PET-OMAD-S (machine-learned potential) gives AlIn2As2Sb (P3m1, trigonal) an elastic constant C44 of 22.13 GPa, a Voigt-Reuss-Hill Poisson ratio ν_VRH of 0.297, an empirical-model Hv of 3.648 GPa, a longitudinal sound speed in the polycrystalline material of 4.032 km s⁻¹, a transverse sound velocity v_t of the polycrystalline aggregate of 2.166 km s⁻¹ and a θ_D from elastic constants of 236.0 K. MACE-MPA-0 (machine-learned potential) predicts that the (110) surface plane of GaInN2 (I-42d, tetragonal) (3.4 Å thick layer) has a surface energy per unit area of 1.16 J/m2.